When a substitutional Fe impurity at the Si site (FeSi) in α-quartz SiO$_2$ (P3$_2$21) (charge +1, spin 3/2, about C2 symmetry, nucleus: O with 2 Si at 1.60 to 1.63 Å, 4.22 Å from the atom with the most spin, mean of 2 alike, the lower in isotropic coupling's size of 2 such) is calculated with DD-PBE0 on HSE06 geometries, the isotropic ¹⁷O hyperfine coupling a is -0.68 MHz, the axial ¹⁷O hyperfine coupling b (A∥ = a + 2b) is -0.41 MHz, the quadrupole coupling eQVzz/h of ¹⁷O is -5.45 MHz and the net spin on the atom (in its Voronoi cell) is 0.002 electrons.